{"compound": "NaGeP", "space_group": "#156", "method": "GW (G₀W₀@HSE06)", "calculated lowest direct bandgap [eV]": 2.589}
{"compound": "Na2HgSiS3Se", "space_group": "#8", "method": "HSE06", "remark": "without LO-TO splitting", "highest optical phonon frequency at Γ [1/cm]": 547}